First-principles data

Compound  Space group  System  Method  Density of states N(E) averaged over approximately EF ± 0.4 eV [states/eV per atom]
Zr3Ti3Sn2Si  P-62m  Mo dopant on a Zr site, substitution level 1/9  r2SCAN+rVV10  0.512